DFT results

compound	case	functional	remark	result
organosilicate glass (SiCOH) with 25% of its bridges as Si-CH₂-Si (Si₃₂C₁₆O₄₈H₃₂ model)	reaction Si-C + HCl → Si-Cl + H-C of one molecule with one Si-C bond, at one 1.85 Å bond picked as typical, with the attacked Si bonded to 2 O and 2 C, and the leaving C to 2 H and 2 Si at angles of 110°, 110° and 111° to the bond, with the molecule beside it, before it reacts	r²SCAN+rVV10	the glass is a bond-switching model	Si···C separation of the attacked centre and the leaving atom 1.85 angstrom; Si–Cl_mol distance at the attacked Si 4.46 angstrom; distance between the attacking molecule's chlorine and the transferring hydrogen 1.29 angstrom; internuclear distance r from the migrating H to the leaving-group C 3.81 angstrom
amorphous silicon oxycarbide with 9% C and no H (modelled as Si42C10O64)	reaction Si-C + H2 → Si-H + H-C of one molecule with one Si-C bond, at one 1.89 Å bond picked as typical, with the attacked Si bonded to 3 O and 1 C, and the leaving C to 4 Si at angles of 107°, 114° and 117° to the bond, in the product	r²SCAN+rVV10	the glass is a bond-switching model	Si···C separation of the attacked centre and the leaving atom 3.08 angstrom; separation between the Si under attack and the incoming molecule's attacking H 1.46 angstrom; distance of the transferred hydrogen from the incoming molecule's attacking hydrogen 1.67 angstrom; internuclear distance r from the migrating H to the leaving-group C 1.07 angstrom